Simulation summary

Crystal, Symmetry, System, Method, Remark, Result
silicon, "Fd-3m, #227", "Ni_i at the undissociated 60° dislocation core, Burgers vector 1/2⟨110⟩, line along ⟨110⟩, glide plane (111), core structure: glide set, with a 5/7 ring and its core atoms paired along the line, one defect per 15.4 Å of line", dielectric-dependent r2SCAN hybrid on r2SCAN geometries, the same calculation in r2SCAN missed its lab check, "binding energy to the dislocation (positive if they attract, charge 0) 0.45 eV"
silicon carbide, "F-43m, #216", "substitutional W on the Si site at the Si core of a Lomer dislocation, Burgers vector 1/2⟨110⟩, line along ⟨110⟩, glide plane (001), core structure: 5/7 ring, one defect per 12.3 Å of line", dielectric-dependent r2SCAN hybrid on r2SCAN geometries, the same calculation in r2SCAN missed its lab check in Si; the crystal between the cell's cores is strongly sheared, "binding energy to the dislocation (positive if they attract, Fermi level at mid-gap, charge +2 at the core and +1 in the bulk) 1.41 eV"